Simulation summary

1. KPtAs in P63/mmc: r2SCAN volume 26.0 Å³ per atom
2. Rb2CuMnO4 in I-4: PBE formation energy -1.41 eV per atom
3. CuNi4O5 in C2/m: r²SCAN+rVV10 volume 9.1 Å³ per atom
4. lithium metaborate (LiBO2) in Pmc21: r²SCAN+rVV10 density 2.90 g/cm³, energy above competing phases 73 meV/atom, cohesive energy 5.94 eV/atom; vs experimental value: LiBO2 (phase not stated): density 2.18 g/cm³ (298 K, monoclinic)
5. Li3Mn2P2F in Imm2: r2SCAN volume 14.8 Å³ per atom
6. BeV2SiO8 in C2: r2SCAN volume 17.0 Å³ per atom
7. SrNd2Te4 in I-42d: PBE formation energy -1.52 eV per atom
8. GeTe in R-3m: HSE06 calculated band gap 0.09 eV; vs experimental value: GeTe (amorphous): optical gap 0.7 eV (298 K, Tauc extrapolation, optical absorption)
9. CsAg3S2 in R-3m: r2SCAN formation energy -0.50 eV per atom
10. SrCaVO4 in P4/nmm: r²SCAN+U density 4.53 g/cm³, energy above competing phases 32 meV/atom
11. L-SbOF in Pnma: PBE calculated least direct gap 3.61 eV
12. antiperovskite Lu3InN in Pm-3m: r2SCAN bulk modulus 104 GPa
13. Rb2Li2SnO4 in C2/m: HSE06 calculated band gap 4.32 eV
14. Ta5Ni2Ge3 in P21/m: r2SCAN magnetic moment 0.00 μB per atom
15. Li3Ni2Fe3O8 in Immm: r²SCAN+U calculated least direct gap 2.03 eV
16. TaTeSe in Cm: rev-vdW-DF2 density 8.74 g/cm³, energy above competing phases 21 meV/atom, states at Fermi level 0.84 per eV per atom